Calculated properties

r2SCAN, from the Fermi surface run on K5BaNb6O18 (P-3m1) finished: mean plasma frequency = 2.19 eV
r2SCAN, from the Fermi surface run on TiNiGe (R3m) finished: mean plasma frequency = 0.73 eV
r2SCAN, from the Fermi surface run on LaHg₂ (P6/mmm) finished: mean plasma frequency = 4.76 eV
r2SCAN, from the Fermi surface run on cementite-type Pd₃Si finished: mean plasma frequency = 2.71 eV